Calculated properties

We ran r2SCAN+rVV10 on rhombohedral Cs3Ac3PuS8 [R-3m, no. 166] and found that its Nv at 300 K is 4.4e+19 cm^-3, its energy separation to the next valence band of the same spin is 0.02 eV and its depth of the opposite-spin valence-band top below the VBM is 0.47 eV.
We ran r2SCAN+rVV10 on monoclinic KMnPuTe3 [P2_1/m, no. 11] and found that its Nv at 300 K is 2e+20 cm^-3, its energy separation to the next valence band of the same spin is 0.03 eV and its depth of the opposite-spin valence-band top below the VBM is 0.43 eV.
We ran r2SCAN+U on monoclinic KCd2MoF8 [P2/m, no. 10] and found that its Nv at 300 K is 8.5e+20 cm^-3, its energy separation to the next valence band of the same spin is 0.04 eV and its depth of the opposite-spin valence-band top below the VBM is 1.87 eV.
We ran r2SCAN+U+rVV10 on C8H18Cl3FeN2O6 [C2] and found that its Nv at 300 K is 6.4e+20 cm^-3, its energy separation to the next valence band of the same spin is 0.12 eV and its depth of the opposite-spin valence-band top below the VBM is 0.17 eV.
When monoclinic TlCuAlF6 [C2, no. 5] is calculated with DFT-r2SCAN, the Nv at 300 K is 1.3e+21 cm^-3, the energy separation to the next valence band of the same spin is 0.69 eV and the depth of the opposite-spin valence-band top below the VBM is 0.64 eV.
When triclinic KNi3AlSi3O10(OH)2 [P1, no. 1] is calculated with r2SCAN+U, the Nv at 300 K is 1.8e+20 cm^-3, the energy separation to the next valence band of the same spin is 0.00 eV and the depth of the opposite-spin valence-band top below the VBM is 0.80 eV.
When triclinic CaMn2(P2O7)2 [P1, no. 1] is calculated with r2SCAN+U, the Nv at 300 K is 4.6e+20 cm^-3, the energy separation to the next valence band of the same spin is 0.24 eV and the depth of the opposite-spin valence-band top below the VBM is 0.40 eV.
We ran r2SCAN+rVV10 on monoclinic Cs2KNbBr6 [C2/m, no. 12] and found that its Nv at 300 K is 2.4e+20 cm^-3, its energy separation to the next valence band of the same spin is 0.04 eV and its depth of the opposite-spin valence-band top below the VBM is 2.29 eV.
When monoclinic Rb2UIBr5 [Cm, no. 8] is calculated with r2SCAN+U, the Nv at 300 K is 2.3e+20 cm^-3, the energy separation to the next valence band of the same spin is 0.00 eV and the depth of the opposite-spin valence-band top below the VBM is 0.58 eV.
When orthorhombic C6H4CuN4O2 [P2_12_12_1, no. 19] is calculated with r2SCAN+rVV10, the Nv at 300 K is 6.2e+20 cm^-3, the energy separation to the next valence band of the same spin is 0.00 eV and the depth of the opposite-spin valence-band top below the VBM is 0.21 eV.
When C14H16N2NiO6 [P21/c] is calculated with r2SCAN+rVV10, the Nv at 300 K is 7.3e+20 cm^-3, the energy separation to the next valence band of the same spin is 0.00 eV and the depth of the opposite-spin valence-band top below the VBM is 0.50 eV.
When Na2LiVF6 [P21/c] is calculated with r2SCAN+U, the Nv at 300 K is 1.4e+21 cm^-3 and the energy separation to the next valence band of the same spin is 0.00 eV.